DFT results

Calculations on an isolated pair of neutral Ar and Sb atoms (lowest electronic state found, spin-unrestricted) with scalar-relativistic r2SCAN yield an expectation value of the S² operator with the atoms 1.2 Å apart of 0.76, an expectation value of the S² operator with the atoms 1.3 Å apart of 0.76, an expectation value of the S² operator with the atoms 1.4 Å apart of 0.76, an expectation value of the S² operator with the atoms 1.5 Å apart of 0.76, an expectation value of the S² operator with the atoms 1.6 Å apart of 0.76 and an expectation value of the S² operator with the atoms 1.8 Å apart of 0.76. With scalar-relativistic r2SCAN, we obtain for an isolated pair of neutral Ni and Nb atoms (lowest electronic state found, spin-unrestricted) an expectation value of the S² operator with the atoms 0.25 Å apart of 0.75, an expectation value of the S² operator with the atoms 0.3 Å apart of 0.76, an expectation value of the S² operator with the atoms 0.35 Å apart of 0.76, an expectation value of the S² operator with the atoms 0.4 Å apart of 0.75, an expectation value of the S² operator with the atoms 0.45 Å apart of 0.76 and an expectation value of the S² operator with the atoms 0.5 Å apart of 0.76. Calculations on an isolated system of one neutral hydrogen atom and one neutral mercury atom (lowest-energy spin-unrestricted solution found) with scalar-relativistic r2SCAN yield an expectation value of the S² operator with the atoms 1.3 Å apart of 0.76, an expectation value of the S² operator with the atoms 1.4 Å apart of 0.76, an expectation value of the S² operator with the atoms 1.5 Å apart of 0.76 and an expectation value of the S² operator with the atoms 1.6 Å apart of 0.76. With scalar-relativistic r2SCAN, we obtain for an isolated pair of neutral Se and Ta atoms (lowest electronic state found, spin-unrestricted) an expectation value of the S² operator with the atoms 0.8 Å apart of 0.75, an expectation value of the S² operator with the atoms 0.9 Å apart of 0.75, an expectation value of the S² operator with the atoms 1 Å apart of 0.75, an expectation value of the S² operator with the atoms 1.1 Å apart of 0.83, an expectation value of the S² operator with the atoms 1.2 Å apart of 3.77 and an expectation value of the S² operator with the atoms 1.3 Å apart of 3.77.